DFT results

With DFT-PBEsol, we obtain for a (010) slab of NiRb4O4 [C2/m] (12.7 Å film) a calculated E_gap of 0.00 eV.
Calculations on Co2Cs4Se3SF2 [Cm] with hybrid DFT (HSE06) yield a calculated E_gap of 1.85 eV.
With DFT-PBEsol, we obtain for a (100) slab of Zn6Au2Pd [C2/m] (8.3 Å film) a calculated E_gap of 0.00 eV.
Calculations on AlKTe2 [C2/c] with hybrid DFT (HSE06) yield a calculated E_gap of 3.00 eV.
With r²SCAN+SOC, we obtain for a (0001) slab of AuPt3Sb8 [R-3] (7.5 Å film) a calculated E_gap of 0.00 eV.
With hybrid DFT (HSE06), we obtain for the (001) surface of LaCo4B4 [P42/n] (7.5 Å film) a calculated E_gap of 0.00 eV.
With hybrid DFT (HSE06), we obtain for Ni8B3C [P422] a calculated E_gap of 0.00 eV.
Calculations on a 2D form of Sn2MgO3 [Pmmn] (1 layer) with PBEsol+D3(BJ) yield a calculated E_gap of 2.72 eV.
With HSE12s, we obtain for a 2D form of CrInS3 [Cmc21] (1 layer) a calculated E_gap of 2.29 eV.
With hybrid DFT (HSE06), we obtain for CaKBrI2 [P21/m] (remark: doubtful: it relaxed to a cell whose proportions differ from the given one's by over 8%) a calculated E_gap of 5.15 eV.
With vdW-DF, we obtain for a (110) thin film of ScLa2 (about 10 Å thick, with Ag for the outermost La) a calculated E_gap of 0.00 eV.
Calculations on Cd2Nb2O7 (cadmium pyroniobate) [C2/m] with hybrid DFT (HSE06) yield a calculated E_gap of 4.82 eV.
With AM05, we obtain for a (001) thin film of In2NiCa (about 8 Å thick) a calculated E_gap of 0.00 eV.
With hybrid DFT (HSE06), we obtain for a (100) slab of AgAuPdSc [I-4m2] (6.0 Å film) a calculated E_gap of 0.00 eV.
With HISS, we obtain for a (10-11) slab of Fe2Sb3 [R-3c] (10.4 Å film) a calculated E_gap of 0.00 eV.
Calculations on a sheet of NbCo2Te3 [P21/m] (1 layer) with r²SCAN+rVV10 yield a calculated E_gap of 0.00 eV.